Simulation summary

Calculations on the loss of one O atom from adsorbed CO2 to the Mo(110) surface, leaving CO* and O*, at an oxygen precoverage of 6.2 atoms per nm² (1.12 nm² cell) with harmonic transition-state theory on rev-vdW-DF2 (remark: this method missed its lab check on clean surfaces' barriers; the layer rearranges into a higher form than its reference, and a lower one may exist; any barrier to entering the layer is left out) yield a log10 of the reaction probability per collision from the gas (300 °C, if the layer doesn't block it) of 0.0.